DFT results

| Crystal | Space group | System | Method | Work function [eV] |
|---|---|---|---|---|
| Cu6As | P63/m | (0001) surface | r²SCAN | 4.7 |
| CoRhGa2(110) surface | No. 225 | - | GGA-PBEsol | 5.0 |